First-principles data

ScGa6Al [P4/mmm] | DFT-r2SCAN | ε_1 at 633 nm -36 | imaginary dielectric function ε_2(633 nm) 36
orthorhombic BaBe2Si2O7 [Pmn2_1] | DFT-r2SCAN | a-axis electron effective mass 0.44 mₑ | electron effective mass along [001] 0.47 mₑ | electron effective mass along the b axis 0.48 mₑ
K2NaYBr6 [P21/c] | r2SCAN+rVV10 | average partial charge on potassium by Bader partitioning 0.86 e | average partial charge on sodium by Bader partitioning 0.88 e | average partial charge on yttrium by Bader partitioning 2.10 e | average partial charge on bromine by Bader partitioning -0.78 e
BaPt2Si [Pnma] | DFT-r2SCAN | free-carrier plasma frequency 2.23 eV | rms band velocity at the Fermi level 4.06 ×10⁵ m/s | figure of merit ρ_0λ 42.8 ×10⁻¹⁶ Ω m² | minimum unscreened plasma frequency 1.75 eV | largest principal value of ω_p 2.98 eV | electrical resistivity times electron mean free path (ρ·λ) for transport along the best axis 25.7 ×10⁻¹⁶ Ω m²
orthorhombic CrCoNiRh [Pmmm] | DFT-r2SCAN | Fermi-level DOS projected onto Cr 3d orbitals (per eV per Cr atom) 0.65 | Fermi-level DOS projected onto Co 3d orbitals (per eV per Co atom) 0.85 | Fermi-level DOS projected onto Ni 3d orbitals (per eV per Ni atom) 0.48 | Fermi-level DOS projected onto Rh 4d orbitals (per eV per Rh atom) 0.54
tetragonal BaPuO2N [P4/mmm] | r2SCAN shifted to the HSE06 gap | theoretical absorption onset relative to the band gap 0.81 eV | photon energy at which the direct absorption coefficient reaches 10 μm⁻¹ 3.33 eV | direct absorption coefficient at 589 nm 0.00 per μm | maximum theoretical PV efficiency for a 0.5-micrometer-thick absorber (direct absorption only) 4.0 %
monoclinic NaScAt4 [P2/m] | r2SCAN+rVV10 shifted to the HSE06 gap | long-wavelength limit of the optical refractive index n_∞ 2.28 | clamped-ion dielectric permittivity ε(∞) 5.21 | refractive index n (λ = 589 nm) 2.54 | long-wavelength birefringence 0.095 | Δn at 589 nm 0.289 | photon energy at which the direct absorption coefficient reaches 1 μm⁻¹ 2.15 eV
orthorhombic Ca2AuGa5 [Cmcm] | DFT-r2SCAN | mean atoms-in-molecules (AIM) basin volume for Ca 14.1 Å^3 | mean atoms-in-molecules (AIM) basin volume for Au 32.1 Å^3 | mean atoms-in-molecules (AIM) basin volume for Ga 20.5 Å^3